Calculated properties

bismuth indate [Pna21], (010)-oriented surface, 8.4 Å film by HSE06 => computed smallest direct gap 3.891 eV
AgVF6 [C2/m], (100) surface, 11.8 Å film by HSEsol+SOC => computed smallest direct gap 2.076 eV
thallium(III) fluoride [Pnma], (010)-oriented surface, 3.5 Å film by PBEsol => computed smallest direct gap 2.697 eV
hexagonal diamond silicon, (10-11)-oriented surface, 10.3 Å film, hydrogen-capped by HSE06 => computed smallest direct gap 1.785 eV, surface formation energy with respect to the bulk and H2 molecules 0.274 J/m²; vs experimental value: bulk Si (Fd-3m): smallest direct gap = 3.5 eV (approximate value)
sodium antimony disulfide, (001)-oriented slab, about 11 Å thick by optB86b-vdW => computed smallest direct gap 0.428 eV
SrCa2Te3 [Immm], (001)-oriented surface, 6.8 Å film by HSE06 => computed smallest direct gap 1.494 eV
KGaSe2 [C2/c], (001)-oriented surface, 16.1 Å film by HSE06 => computed smallest direct gap 3.436 eV
Sr2CdO3 [Immm] by GW (G₀W₀@PBE) => computed smallest direct gap 3.230 eV
In2ZrF6 [C2/m], (010) surface, 15.5 Å film by HSE06 => computed smallest direct gap 4.244 eV
VOF3 [Cmc21] by r²SCAN+D3(BJ) => computed smallest direct gap 3.744 eV
CdHg4Se2Te3 [I-4m2], (100) surface, 4.5 Å film by HSEsol => computed smallest direct gap 1.768 eV
SnGe8C [R3m], (11-20)-oriented surface, 3.9 Å film by HSE06 (remark: doubtful) => computed smallest direct gap 0.305 eV